Calculations on thermal (non-plasma) ALD of MoSi2 on the Mo/Si-terminated tetragonal MoSi2(110) surface, MoF5 first, then Si2H6 (doses: 10 Pa for 2 s then 100 Pa for 10 s, with 5 s purges) with a mean-field microkinetic model on RPBE//rev-vdW-DF2 (worse than guessing on published processes) (remark: this model missed its lab check; growth from the precursor alone may be false; some by-products' volatility is assumed; no growth of MoSi2; that may be false, as this functional puts deposition too far uphill; the amount may depend on the film's assumed reach) yield a net Mo growth per cycle at 100 °C of 0.068 atoms/nm² and a net Si growth per cycle at 100 °C of 0.14 atoms/nm².
Calculations on thermal ALD of Mo on Mo(110) from MoCp2Cl2, then AlH3(N(CH3)3) (doses: 10 Pa for 2 s then 100 Pa for 10 s, with 5 s purges) with a mean-field microkinetic model on rev-vdW-DF2 (worse than guessing on published processes) (remark: this model missed its lab check; the precursor already loosens a ligand as it lands; the model has no sink for the precursor's carbon, so any that stays limits growth; the cycles deposit an excess of the co-reactant's metal, with solid AlN favoured; the co-reactant alone keeps depositing its own metal) yield a net Mo growth per cycle at 200 °C of 0.00 atoms/nm², a net Mo growth per cycle at 300 °C of 0.00 atoms/nm² and a net Mo growth per cycle at 400 °C of 0.00 atoms/nm².